Simulation summary

HSE03 predicts that Bi at the Si position (9-fold site) in ScRuSi (P-62m) (1 in 9) has a density of electronic states g(E) within roughly 0.4 eV on either side of the Fermi level of 0.220 states/eV per atom.
PET-OMAD-S (machine-learned potential) gives Mg₃SnSe₄ (I-42m) a formation enthalpy of -0.91 eV per atom.
r2SCAN gives a neutral Pt antisite on the W site in W₂Mo₇Pt₃ (Pm) (24-atom cell) a density of electronic states g(E) within roughly 0.4 eV on either side of the Fermi level of 0.725 states/eV per atom.
rev-vdW-DF2 predicts that AgSeO₃ (P-1) has a cell parameter a of 3.781 Å, a b of 5.847 Å, a unit cell dimension c of 7.825 Å, a density ρ of 4.829 g cm⁻³, an avg. NN distance rNN of 1.826 Å and an average interlayer spacing of 7.326 Å.